Computed values

According to r2SCAN, Y3Pt4Ge13 (Cc) has a states at the Fermi level of 0.24 per eV per atom.

According to r2SCAN, Au2 Ba7 In2 (Cmmm) has a nearest neighbours (In–In) of 2.87 Å and a nearest neighbours (Ba–Au) of 3.21 Å.

At the r2SCAN level, Mg3 Rh2 Sr1 (P6/mmm) shows a colour CIELAB (L*) of 77, a colour CIELAB (a*) of 0.00, a colour CIELAB (b*) of 2 and a colour CIELAB (C*) of 2.

According to r2SCAN, Co1 Ga2 La8 (C2/m) has an electrons per atom (filled shells, Ga 4s) of 1.2, a band centre from the Fermi level (filled shells, Ga 4s) of -5.86 eV, an electrons per atom (filled shells, Ga 4p) of 2.1 and a band centre from the Fermi level (filled shells, Ga 4p) of -1.37 eV.

At the r2SCAN level, Ca2ZnGa2 (C2/m) (remark: metallic, and in good metals electrons carry most of the heat) shows a bulk over shear modulus of 1.65, a longitudinal sound speed of 4.61 km/s, a transverse sound speed of 2.67 km/s, a mean sound speed of 2.97 km/s, a Debye temperature of 311 K and a minimum lattice thermal conductivity of 0.69 W/(m K).

According to r2SCAN, Al4 Ir1 Rh3 (Pmmm) (remark: metallic, and in good metals electrons carry most of the heat) has a bulk over shear modulus of 1.95, a longitudinal sound speed of 6.29 km/s, a transverse sound speed of 3.47 km/s, a mean sound speed of 3.87 km/s, a Debye temperature of 487 K and a minimum lattice thermal conductivity of 1.3 W/(m K).

At the r2SCAN level, Si2 Ti1 Zr2 (P4/mbm) shows a nearest neighbours (Si–Si) of 2.44 Å, a nearest neighbours (Ti–Si) of 2.71 Å and a nearest neighbours (Zr–Si) of 2.71 Å.

According to r2SCAN, Fe1 Ga4 Ni1 Sc2 (Amm2) has a resistivity times mean free path along worst axis of 23.3 ×10⁻¹⁶ Ω m² and a spin polarisation of current of 38 %.

At the r2SCAN+rVV10 level, silicon dichloride (Pnma) shows a theoretical band gap of 2.08 eV.

According to r2SCAN, Fe3NiP2 (Pmc21) has a mean Bader charge (Fe) of 0.36 e, a mean Bader charge (Ni) of 0.25 e and a mean Bader charge (P) of -0.67 e.

According to r2SCAN, Eu3Al2Ge4 (C2/m) has an elastic constant (C11) of 77.6 GPa, an elastic constant (C12) of 51.6 GPa, an elastic constant (C13) of 21.3 GPa, an elastic constant (C22) of 123 GPa, an elastic constant (C23) of 21.9 GPa and an elastic constant (C33) of 124 GPa.

According to r2SCAN, Ca2 Ge2 Ir1 Ru1 (Ibam) has an electrons per atom (filled shells, Ge 4p) of 3.3 and a band centre from the Fermi level (filled shells, Ge 4p) of -3.38 eV.

At the HSE06 level, Dy1 O19 Ta7 (P-6c2) (remark: 4f levels left out) shows a theoretical least direct gap of 4.84 eV, a theoretical band gap with spin-orbit coupling of 4.64 eV and a theoretical least direct gap with spin-orbit coupling of 4.71 eV.

According to r2SCAN, H5 Na2 Rh1 (Pnma) has a volume of 10.1 Å³ per atom.

At the HSE06 level, Ag1 F9 Ni2 Rb3 (C2/m) shows a theoretical least direct gap of 1.95 eV.

At the HSE06 level, Ga1 O7 Sb1 Sm2 (Imma) (remark: 4f levels left out) shows a theoretical least direct gap of 4.17 eV, a theoretical band gap with spin-orbit coupling of 4.17 eV and a theoretical least direct gap with spin-orbit coupling of 4.17 eV.

According to r2SCAN, Au7 Cu2 Ga2 (C2/m) has a unscreened plasma energy of free electrons of 6.16 eV, a least unscreened plasma energy over polarisations of 5.89 eV, a plasmonic quality −ε1/ε2 at 633 nm of 1.5, a sunlight absorbed by an opaque piece of 24 %, a daylight through a 10 nm film of 35 % and a width of hyperbolic range of 0.00 eV.

At the r2SCAN level, Ir6 Nb1 Zr1 (P4/mmm) shows an interband ε2 (0.5 eV) of 40, an interband ε2 (0.75 eV) of 27, an interband ε2 (1 eV) of 34, an interband ε2 (1.25 eV) of 37, an interband ε2 (1.5 eV) of 24 and an interband ε2 (2 eV) of 26.

According to r2SCAN, Cu1 Nb1 Pt1 Zn1 (F-43m) has an absorption of a small sphere in water (400 to 700 nm) of 14 μm²/μm³ and an absorption of a small sphere in water (700 to 1350 nm) of 2.1 μm²/μm³.

At the r2SCAN level, Pa2N3H (C2/m) shows an electrons per atom (filled shells, H 1s) of 1.1 and a band centre from the valence band top (filled shells, H 1s) of -3.22 eV.

At the r2SCAN level, Fe1 P1 Te1 (P21/c) shows a bulk modulus of 130 GPa.

At the r2SCAN+rVV10 level, Ni1 Se1 Te2 Y4 (P2/m) (remark: metallic, and in good metals electrons carry most of the heat) shows a bulk over shear modulus of 1.84, a longitudinal sound speed of 4.40 km/s, a transverse sound speed of 2.47 km/s, a mean sound speed of 2.75 km/s, a Debye temperature of 276 K and a minimum lattice thermal conductivity of 0.59 W/(m K).

At the r2SCAN level, La3 Rh2 Zn9 (Immm) shows a mean Bader charge (La) of 1.38 e, a mean Bader charge (Rh) of -0.91 e and a mean Bader charge (Zn) of -0.26 e.

At the r2SCAN+rVV10 level, Ca1 Cl6 Hf1 (P-31c) shows a formation energy of -2.42 eV per atom.

According to r2SCAN, Sc4Pd2PtAg (R-3m) has a mean Bader basin volume (Sc) of 10.9 Å³, a mean Bader basin volume (Pd) of 25.1 Å³, a mean Bader basin volume (Pt) of 28.0 Å³ and a mean Bader basin volume (Ag) of 24.5 Å³.

At the r2SCAN+rVV10 level, Hg3(SO4)2(OH)2·H2O (C2/c) shows an elastic constant (C46) of 2.6 GPa.

At the r2SCAN+rVV10 level, Au1 Cs2 O1 Zn1 (P21/m) shows a states at the Fermi level of 0.11 per eV per atom.

According to r2SCAN, La2 O9 Si3 (C2/m) has an elastic constant (C46) of 11.8 GPa.

At the r2SCAN+rVV10 level, C9H22ClNO6 (P-1) shows a mean Bader charge (C) of 0.42 e, a mean Bader charge (H) of 0.23 e, a mean Bader charge (O) of -1.17 e, a mean Bader charge (N) of -1.03 e and a mean Bader charge (Cl) of -0.74 e.

According to r2SCAN+rVV10, C13H16F3NO (P-1) has a volume of 9.2 Å³ per atom.

According to r2SCAN+rVV10, Bi3 La4 Ni4 Sb5 (P-4m2) has a band centre from the Fermi level (filled shells, Sb 5p) of -3.08 eV.

According to r2SCAN+U, CaFeSiO4·H2O (Cc) has a mean Bader basin volume (Ca) of 11.8 Å³, a mean Bader basin volume (Fe) of 12.5 Å³, a mean Bader basin volume (H) of 1.5 Å³, a mean Bader basin volume (Si) of 2.8 Å³ and a mean Bader basin volume (O) of 15.8 Å³.